{"compound": "Sr2MgPd4Sb3", "space_group": "P-4m2", "system": "+2.4% biaxial strain in the (100) plane", "method": "PBEsol", "volume [Å³ per atom]": 23}
{"compound": "Na2PbI4", "space_group": "Imma", "method": "PBEsol", "transverse speed of sound in a polycrystal [km/s]": 1.407, "elastic Debye temperature [K]": 139.9}
{"compound": "Pd9AuSn2", "space_group": "P4/mmm", "method": "HSE06", "bulk modulus [GPa]": 163}
{"compound": "Hf2FeSi", "space_group": "I-4m2", "method": "HSE06", "density of states within about 0.2 eV of the Fermi level [states/eV per atom]": 0.508}
{"compound": "fcc Ar", "space_group": "Fm-3m", "system": "at 2 GPa", "measured": "Ar (solid, Fm-3m) at ambient pressure: electron mass 0.45 m_e (from Wannier series of methyl iodide impurity, impurity absorption spectra)", "method": "LDA", "electron effective mass [electron masses]": 0.46}
{"compound": "LaSb2O4Cl", "space_group": "P4/mmm", "method": "LAK", "formation energy [eV per atom]": -2.3}
{"compound": "In5Ga2As7", "space_group": "R3m", "method": "r²SCAN", "elastic constant C44 [GPa]": 27.71, "Poisson's ratio (Hill average)": 0.278, "Vickers hardness (empirical estimate) [GPa]": 4.696, "longitudinal speed of sound in a polycrystal [km/s]": 4.303, "transverse speed of sound in a polycrystal [km/s]": 2.385, "elastic Debye temperature [K]": 264.1}
{"compound": "InGa2BSb4", "space_group": "R3m", "method": "HSE06", "volume [Å³ per atom]": 28}
{"compound": "thortveitite (Sc2Si2O7)", "space_group": "C2/m", "system": "at 5 GPa", "method": "PBEsol", "electron effective mass [electron masses]": 1.86}
{"compound": "Sr4PbS5", "space_group": "I4/m", "method": "PET-MAD-S 1.6 (machine-learned potential)", "volume [Å³ per atom]": 27}
{"compound": "La2Cu2AlGa5", "space_group": "Amm2", "system": "-1.2% strain applied along the [001] axis", "method": "r²SCAN", "longest distance from Al to its first shell of neighbours [Å]": 2.660, "mean transverse strain [%]": 0.435}
{"compound": "Sn2PSe2", "space_group": "R-3m", "system": "+1.6% uniaxial strain along [11-20]", "method": "MS0", "density of states within about 0.2 eV of the Fermi level [states/eV per atom]": 0.221}